Computed values

r2SCAN meta-GGA run on Ca₇In₃N₂ in Cmmm finished: closest Ca–N contact distance = 2.32 angstrom, In–In nearest-neighbor distance = 3.13 angstrom, closest Ca–In contact distance = 3.35 angstrom
r2SCAN meta-GGA run on Na₂TlCaF₈ in Pmmm finished: closest Tl–F contact distance = 2.22 angstrom, closest Ca–F contact distance = 2.33 angstrom, closest Na–F contact distance = 2.33 angstrom
r2SCAN meta-GGA run on Hf₂CuSi₄ in Cmcm finished: closest Cu–Si contact distance = 2.38 angstrom, Si–Si nearest-neighbor distance = 2.41 angstrom, closest Hf–Si contact distance = 2.69 angstrom
r2SCAN+U run on LiCdNp₂O₈ in Cmm2 finished: closest Np–O contact distance = 1.86 angstrom, closest Li–O contact distance = 2.18 angstrom, closest Cd–O contact distance = 2.19 angstrom
r2SCAN meta-GGA run on Ag₂BiAlS₄ in Pmn2₁ finished: closest Al–S contact distance = 2.23 angstrom, closest Ag–S contact distance = 2.54 angstrom, closest Bi–S contact distance = 2.60 angstrom
r2SCAN+rVV10 run on HgRuBr6 in C2/m finished: closest Ru–Br contact distance = 2.43 angstrom, closest Hg–Br contact distance = 2.72 angstrom
r2SCAN+rVV10 run on C₄H₂₆B₁₄N₄O₂₆ in P1̄ finished: closest H–O contact distance = 0.98 angstrom, closest H–N contact distance = 1.03 angstrom, closest C–H contact distance = 1.09 angstrom, closest B–O contact distance = 1.35 angstrom
r2SCAN meta-GGA run on Au₅Ga₂Al₂ in P1̄ finished: closest Au–Al contact distance = 2.61 angstrom, closest Au–Ga contact distance = 2.61 angstrom
r2SCAN+rVV10 run on thallium indium disulfide (TlInS₂) in C2/c finished: closest In–S contact distance = 2.45 angstrom, closest Tl–S contact distance = 3.19 angstrom
r2SCAN meta-GGA run on Co₂MnGe in P4/mmm finished: closest Co–Ge contact distance = 2.47 angstrom, closest Co–Mn contact distance = 2.47 angstrom
r2SCAN+rVV10 run on K₃Ag₃Ta₂Se₈ in C2/c finished: closest Ta–Se contact distance = 2.39 angstrom, closest Ag–Se contact distance = 2.62 angstrom, closest K–Se contact distance = 3.34 angstrom
r2SCAN meta-GGA run on Zr₂NiSi₂ in C2/m finished: closest Ni–Si contact distance = 2.27 angstrom, closest Zr–Si contact distance = 2.71 angstrom
r2SCAN meta-GGA run on PdInGa₃ in P2₁/m finished: closest Pd–Ga contact distance = 2.51 angstrom, Ga–Ga nearest-neighbor distance = 2.57 angstrom, closest Pd–In contact distance = 2.82 angstrom
r2SCAN meta-GGA run on BaSr₅Au₃ in P2/m finished: closest Sr–Au contact distance = 3.12 angstrom, closest Ba–Au contact distance = 3.25 angstrom
r2SCAN meta-GGA run on KCrSe₂ in R3̄m finished: closest Cr–Se contact distance = 2.59 angstrom, closest K–Se contact distance = 3.23 angstrom
r2SCAN meta-GGA run on Pd₈Pt₂In in C2/m finished: Pd–Pd nearest-neighbor distance = 2.76 angstrom, closest Pd–Pt contact distance = 2.76 angstrom, closest Pd–In contact distance = 2.78 angstrom
r2SCAN meta-GGA run on Zr₆ZnGa in Pm3̄ finished: Zr–Zr nearest-neighbor distance = 2.74 angstrom, closest Zr–Ga contact distance = 3.07 angstrom, closest Zr–Zn contact distance = 3.07 angstrom
r2SCAN meta-GGA run on GdRu2Al10 in Cmcm finished: closest Ru–Al contact distance = 2.56 angstrom, Al–Al nearest-neighbor distance = 2.62 angstrom, closest Gd–Al contact distance = 3.14 angstrom
r2SCAN meta-GGA run on Y2PdGeSi in C2/m finished: Si–Si nearest-neighbor distance = 2.47 angstrom, closest Pd–Si contact distance = 2.48 angstrom, Ge–Ge nearest-neighbor distance = 2.64 angstrom, closest Y–Ge contact distance = 2.94 angstrom, closest Y–Si contact distance = 2.98 angstrom
r2SCAN meta-GGA run on HfFeAl₂ in P2₁/m finished: closest Fe–Al contact distance = 2.46 angstrom, closest Hf–Fe contact distance = 2.67 angstrom
r2SCAN meta-GGA run on MgAg₂Bi in P4/mmm finished: Ag–Ag nearest-neighbor distance = 2.78 angstrom, closest Mg–Ag contact distance = 2.91 angstrom, closest Ag–Bi contact distance = 3.17 angstrom
r2SCAN+rVV10 run on FrNa₂NbSe₄ in I4̄2m finished: closest Nb–Se contact distance = 2.41 angstrom, closest Na–Se contact distance = 2.92 angstrom, closest Fr–Se contact distance = 3.66 angstrom
r2SCAN meta-GGA run on Y₃PdCu₃ in Imm2 finished: closest Pd–Cu contact distance = 2.47 angstrom, Cu–Cu nearest-neighbor distance = 2.48 angstrom, closest Y–Cu contact distance = 2.81 angstrom, closest Y–Pd contact distance = 2.85 angstrom
r2SCAN meta-GGA run on CaY₂Au₄Zn in R3̄m finished: closest Au–Zn contact distance = 2.86 angstrom, closest Y–Au contact distance = 2.91 angstrom, closest Ca–Au contact distance = 2.96 angstrom